First-principles data

In4NPAs2 [Pm, No. 6] (Pm chemical order, 46% hetero-pairs) was studied in hybrid DFT (HSE06) (remark: doubtful: it includes the strain energy of another functional's geometry), where its ΔE relative to the Pm ordered structure (62% unlike pairs) equals 19.37 meV per atom.